With vdW-DF-C09, we obtain for CsNaHgTe$_2$ [I-4m2] a directionally averaged hole effective mass (harmonic mean) of 0.173 m0, a shear modulus (VRH average) of 12.19 GPa, a Hill Young's modulus E$_H$ of 30.68 GPa, a c$_{11}$ of 40.33 GPa and a c$_{12}$ of 10.86 GPa.

Calculations on In$_2$Al$_2$Te$_3$S$_3$ [Cm] with rVV10 (remark: doubtful: the gap is so narrow that the bands may be inverted) yield a directionally averaged hole effective mass (harmonic mean) of 0.480 m0.

With PBEsol, we obtain for Mg$_6$S$_5$ [C2/m] a directionally averaged hole effective mass (harmonic mean) of 0.583 m0, a shear modulus (VRH average) of 47.01 GPa, a Hill Young's modulus E$_H$ of 114.1 GPa, a Hill-averaged Poisson ratio of 0.214 and a longitudinal sound velocity v$_l$ (polycrystalline) of 7.155 km/s.

Calculations on Cd3AsClI2 [Pm] with r²SCAN yield a directionally averaged hole effective mass (harmonic mean) of 0.298 m0.